DFT results

According to r2SCAN, oxygen dissolved at low concentration in ordered Hf0.8Ti0.2C (I4/m) has a ΔH_sol(O on C site) of -5.63 eV, a solution energy of O on the C site at saturation of -0.34 eV and a volume change per O atom substituting for C of -0.4 Å3.
At the r2SCAN level, oxygen dissolved at low concentration in MgSc2C (P4/nmm) shows a ΔH_sol(O on C site) of -7.14 eV, a solution energy of O on the C site at saturation of -0.29 eV and a volume change per O atom substituting for C of -3.3 Å3.
At the r2SCAN level, oxygen dissolved at low concentration in TiSc3C2 (P-3m1) shows a ΔH_sol(O on C site) of -7.01 eV, a solution energy of O on the C site at saturation of -0.16 eV and a volume change per O atom substituting for C of -7.4 Å3.
At the PBEsol level, oxygen dissolved at low concentration in Hf2Sc4C5 (C2/m) shows a ΔH_sol(O on C site) of -6.79 eV, a solution energy of O on the C site at saturation of -0.24 eV and a volume change per O atom substituting for C of -4.5 Å3.
According to r2SCAN, oxygen dissolved at low concentration in Sc3C2 (C2/m) has a ΔH_sol(O on C site) of -7.41 eV, a solution energy of O on the C site at saturation of -0.56 eV and a volume change per O atom substituting for C of -5.3 Å3.
At the r2SCAN level, oxygen dissolved at low concentration in ZrScC (Imma) shows a ΔH_sol(O on C site) of -6.39 eV, a solution energy of O on the C site at saturation of 0.46 eV and a volume change per O atom substituting for C of -4.8 Å3.
At the r2SCAN level, oxygen dissolved at low concentration in MoVC (P31m) shows a ΔH_sol(O on C site) of -2.25 eV, a solution energy of O on the C site at saturation of 1.59 eV and a volume change per O atom substituting for C of -0.7 Å3.
According to r2SCAN, oxygen dissolved at low concentration in W2TaC3 (P63/mmc) has a ΔH_sol(O on C site) of -1.27 eV, a solution energy of O on the C site at saturation of 2.65 eV and a volume change per O atom substituting for C of 2.0 Å3.
According to r2SCAN, oxygen dissolved at low concentration in Tc3C2 (Cmcm) has a ΔH_sol(O on C site) of -1.63 eV, a solution energy of O on the C site at saturation of 0.81 eV and a volume change per O atom substituting for C of 1.8 Å3.
At the r2SCAN level, oxygen dissolved at low concentration in ordered Ta0.5Nb0.5C (P63/mmc) shows a ΔH_sol(O on C site) of -3.10 eV, a solution energy of O on the C site at saturation of 0.85 eV and a volume change per O atom substituting for C of 0.4 Å3.
At the r2SCAN level, oxygen dissolved at low concentration in Hf3ScC4 (R-3m) shows a ΔH_sol(O on C site) of -6.76 eV, a solution energy of O on the C site at saturation of -0.27 eV and a volume change per O atom substituting for C of -2.5 Å3.
At the r2SCAN level, a dilute O solute in KAuC (Cmcm) shows a ΔH_sol(O on C site) of 3.19 eV, a solution energy of O on the C site at saturation of 6.89 eV and a volume change per O atom substituting for C of -2.1 Å3.
At the r²SCAN+rVV10 level, oxygen dissolved at low concentration in TaSc3C3 (P21/m) shows a ΔH_sol(O on C site) of -7.03 eV, a solution energy of O on the C site at saturation of -0.02 eV and a volume change per O atom substituting for C of -3.4 Å3.
At the r2SCAN level, oxygen dissolved at low concentration in WTiC2 (P63/mmc) shows a ΔH_sol(O on C site) of -3.03 eV, a solution energy of O on the C site at saturation of 1.29 eV and a volume change per O atom substituting for C of 0.2 Å3.
According to r²SCAN+rVV10, oxygen dissolved at low concentration in Zr3ScC3 (C2/m) has a ΔH_sol(O on C site) of -7.60 eV, a solution energy of O on the C site at saturation of -0.59 eV and a volume change per O atom substituting for C of -6.3 Å3.
At the r2SCAN level, oxygen dissolved at low concentration in TiHf5C6 (C2/m) shows a ΔH_sol(O on C site) of -5.52 eV, a solution energy of O on the C site at saturation of -0.23 eV and a volume change per O atom substituting for C of -0.4 Å3.
At the r2SCAN level, a dilute O solute in Sc3Hf2TiC4 (P-3m1) shows a ΔH_sol(O on C site) of -7.67 eV, a solution energy of O on the C site at saturation of -0.82 eV and a volume change per O atom substituting for C of -6.6 Å3.